crystal & symmetry & system & functional & remark & result & experiment \\
\hline
InYF$_{6}$ & P4/mmm & +0.75% biaxial strain parallel to (110) & PBEsol & - & electron effective mass 0.57 electron masses & - \\
TiHfSi$_{2}$ & P2$_{1}$/m & -0.8% biaxial strain parallel to (001) & PBEsol & - & longest distance from Ti to its first shell of neighbours 2.815 Å; strain normal to the (001) plane 0.709 % & - \\
Sb$_{2}$Se$_{2}$Te & R$\bar{3}$m & +1% biaxial strain parallel to (0001) & PET-MAD-S 1.6+D3(BJ) (machine-learned potential) & - & lowest optical phonon at the zone centre (negative if imaginary) 58.71 cm⁻¹ & - \\
elemental silicon (Si) & - & - & PET-OMAD-S (machine-learned potential) & - & shear modulus (Hill average) 50.73 GPa; Young's modulus (Hill average) 127.6 GPa; elastic constant C11 137.4 GPa; elastic constant C12 63.01 GPa; elastic constant C44 62.43 GPa; Poisson's ratio (Hill average) 0.258 & shear modulus = 68.1 GPa (treated as isotropic solid), Young's modulus = 165 GPa (single crystal, whisker), C11 = 167 GPa, C12 = 63.9 GPa (diamond, 300 K), C44 = 80 GPa (cubic, single crystal, 298 K, adiabatic), Poisson's ratio = 0.28 (diamond cubic, 300 K, (100) orientation) \\
PHF$_{2}$ & P2$_{1}$2$_{1}$2$_{1}$ & +1% biaxial strain parallel to (001) & PET-MAD-S 1.6+D3(BJ) (machine-learned potential) & - & volume 13.3 Å³ per atom & - \\
B1 germanium carbide & - & - & AM05 & doubtful: it includes the strain energy of another functional's geometry & formation energy 1.18 eV per atom & - \\
SnSiS$_{2}$Se$_{2}$ & - & 2D form, in-plane strain: +2.4%, biaxial & PBEsol+SOC & - & calculated band gap 0.19 eV & - \\
marcasite-type ruthenium diarsenide & - & +1.6% biaxial strain parallel to (001) & MACE-MPA-0 (machine-learned potential) & - & lowest optical phonon at the zone centre (negative if imaginary) 112.2 cm⁻¹ & - \\